{"formula": "BiY2S", "sg": "#166", "xc": "DFT-r2SCAN", "net magnetization [Bohr magnetons per atom]": 0.0}
{"formula": "BaS3", "sg": "#113", "xc": "DFT-r2SCAN", "net magnetization [Bohr magnetons per atom]": 0.0}